- ordered Cd0.25Zn0.75Te [P-4m2, no. 115], +1.6% biaxial strain in the (001) plane: DFT (r2SCAN) strain-induced change in total energy 2.747 meV/atom, mean in-plane normal stress in the tension-positive convention 0.899 GPa
- PdLaTe [P-6m2, no. 187]: PET-OMat-S (machine-learned potential) K_0 77 GPa
- ordered Mg0.5Hg0.5Se [R-3m, no. 166]: DFT (r2SCAN) V/N 28.2 Å^3/atom
- Sn2ZnY [P4/nmm, no. 129], +1% biaxial strain in the (001) plane: DFT (r2SCAN) V/N 23.5 Å^3/atom
- Al4AgCuSr2Si2 [C2, no. 5]: DFT (r2SCAN) electronic density of states near the Fermi level (within about 0.4 eV) 0.223 states/eV per atom, highest zone-center phonon frequency of the computed cell 373.5 cm^-1, energy relative to the composition-weighted average of SrAgAl2Si and SrCuAl2Si in their Imm2 forms -1.300 meV/atom
- orthorhombic tridymite (SiO2) [C2221], +1.6% uniaxial strain along [100], other dimensions held: DFT (PBEsol) strain-induced change in total energy 0.750 meV/atom, axial stress under uniaxial loading (tensile positive) 0.994 GPa
- PbZnS2 [Pmn21]: hybrid DFT (HSE06) calculated minimum direct band gap 2.893 eV
- Mg4ZnS5 [I4/m]: hybrid DFT (HSE06) (remark: doubtful) hole effective mass (harmonic mean over directions) 0.683 m0